| compound | space group | case | method | remark | result |
|---|---|---|---|---|---|
| monoclinic ordered NiSi<sub>0.25</sub>Ge<sub>0.75</sub> | Pm | - | LDA | - | near-Fermi-level density of states (DOS, window half-width ≈ 0.4 eV) 0.323 states/eV per atom |
| orthorhombic Al<sub>2</sub>PBr | Pmn2<sub>1</sub> | - | SevenNet-0 (machine-learned potential) | - | compression modulus 21 GPa |
| ZrAlFe4 | Pmma | 2 + 2 superlattice | PBE | - | magnetic moment per atom 1.07 Bohr magnetons per atom |
| hexagonal MoSeTe | P-6m2 | - | MACE-MPA-0+D3(BJ) (machine-learned potential) | - | ΔE<sub>f</sub> -0.46 eV atom⁻¹ |
| rhombohedral ScInB<sub>2</sub>O<sub>6</sub> | R32 | SL with (m, n) = (2, 2) | MACE-MPA-0 (machine-learned potential) | - | volume per atom 10.6 Å³/atom |
| trigonal Ga<sub>2</sub>NAs | P3m1 | - | MACE-MPA-0 (machine-learned potential) | - | ΔE<sub>f</sub> -0.13 eV atom⁻¹ |
| tetragonal ordered HfGe<sub>0.5</sub>Si<sub>0.5</sub>O<sub>4</sub> | I-4 | - | PBEsol | - | electron effective mass 1.24 m₀ |
| SiSSe | - | two-dimensional crystal | PBE+D3(BJ) | doubtful | E<sub>vac</sub> − E<sub>VBM</sub> 5.85 eV |